First-principles data

monoclinic HfO2 in P21/c, Si on Hf's site next to Sr on Hf's site by HSE06 (remark: some electrons of Si_Hf–Sr_Hf(-4) may be the host's own; some electrons of Si_Hf(-2) may be the host's own) => binding energy (positive if they attract) (Si_Hf(-2) + Sr_Hf(-2) → Si_Hf–Sr_Hf(-4)) -0.24 eV